DFT results

Compound, System, Method, Remark, ΔG‡ at 25 °C (maximum rise in G from the reactants or any prior minimum) [kJ/mol], log10 of the per-bond transition state theory rate in s⁻¹ at 25 °C in pure H2O
aqueous cleavage of the Si-O bond of SiF3-OB(OH)3⁻ (a cluster model of borosilicate glass) by water, "extra explicit H2O: 3, medium: pure water, mechanism: associative", PBE0-D3(BJ)/SMD//B3LYP-D4, "this method missed its lab check; rough, as its top isn't a saddle", 27.7, 7.9